Ir₂F₉ (P1) was studied in DFT-r2SCAN (remark: the magnetic order is undecided), where its net magnetic moment equals 0.27 μB/atom. LiAg₂F₄ (I4/mcm) was studied in DFT-r2SCAN, where its net magnetic moment equals 0.00 μB/atom. Within r2SCAN+rVV10, Sr₅In₃ (I4/mcm) is found to have a net magnetic moment of 0.00 μB/atom. Within r2SCAN+rVV10, YCoSn (P-62m) is found to have a net magnetic moment of 0.00 μB/atom. Within DFT-HSE06, Ca₂Zr₃O₈ (R-3m) is found to have a net magnetic moment of 0.00 μB/atom. BeSO₄·4H₂O (I-4c2) was studied in r2SCAN+rVV10, where its net magnetic moment equals 0.00 μB/atom. Pt₂InSbS₂ (P2₁) was studied in DFT-r2SCAN, where its net magnetic moment equals 0.00 μB/atom. Rb₃BiO₄ (P2/c) was studied in DFT-PBE, where its net magnetic moment equals 0.00 μB/atom. LaIrI (P4/nmm) was studied in r2SCAN+rVV10, where its net magnetic moment equals 0.00 μB/atom. Within DFT-HSE06, Sr₂LuSbO₆ (R-3) is found to have a net magnetic moment of 0.00 μB/atom. Within DFT-r2SCAN, CaCdZnN₂ (P3m1) is found to have a net magnetic moment of 0.00 μB/atom. Within DFT-HSE06, BaLa₂F₈ (C2/m) is found to have a net magnetic moment of 0.00 μB/atom. U₂GeN₂ (I4/mmm) was studied in DFT-PBE, where its net magnetic moment equals 0.41 μB/atom. Within r2SCAN+rVV10, VOF₂ (P4mm) is found to have a net magnetic moment of 0.00 μB/atom. Within DFT-HSE06, TlCrS₂ (R-3m) is found to have a net magnetic moment of 0.75 μB/atom. As measured, TlCrS2 (phase not stated) has a saturation moment per atom of 0.497 μB (powder, 3 K). Within DFT-r2SCAN, K₂Sr(O₂)₂ (P-6m2) is found to have a net magnetic moment of 0.00 μB/atom.